At the r2SCAN ΔSCF on r2SCAN+rVV10 geometries level, a surface Y atom (bonded to 5 O and F, and to O of the adsorbate; 1.2 Å below the adsorbate-free surface's top heavy atom) beside reacted MoO2Cl2 (split into ClMoO2 (on O and Y) and Cl (on Y)) on fluorinated bixbyite Y2O3(111) with a bridging fluorine density of 3.1 × 10¹⁴ cm⁻² (adsorbate coverage of 0.52 per nm²) (remark: its lab check passed, but had no case like this; other products may be lower; less sure for a transition metal in a compound) shows a core-level Y 3d5/2 binding-energy shift (relative to the substrate's own line) of 0.73 eV, an initial-state part of the Y 3d5/2 shift (relative to the substrate's own line) of 0.69 eV and a final-state (screening) part of the Y 3d5/2 shift (relative to the substrate's own line) of 0.04 eV.

According to r2SCAN ΔSCF on r2SCAN+rVV10 geometries, a Y atom (in C12H14O3Y; bonded to 9 C, and to 2 O of the surface) of the adsorbed product of the step O-Y(MeCp)2* + O3 → O-Y(MeCp)(MeCpO3)* (earlier: Y(MeCp)3 binds at O-H and loses MeCp as MeCpH) on (101)-oriented α-cristobalite SiO2 with a single-silanol surface concentration of 4.9 × 10¹⁴ cm⁻² (adsorbate coverage of 0.61 per nm²) (remark: not checked against measurements; the product may have lower forms; less sure for a transition metal in a compound) has a core-level Y 3d5/2 binding-energy shift (relative to Y bonded to 15 C in gaseous Y(MeCp)3) of -0.05 eV, an initial-state part of the Y 3d5/2 shift (relative to Y bonded to 15 C in gaseous Y(MeCp)3) of 0.23 eV and a final-state (screening) part of the Y 3d5/2 shift (relative to Y bonded to 15 C in gaseous Y(MeCp)3) of -0.28 eV.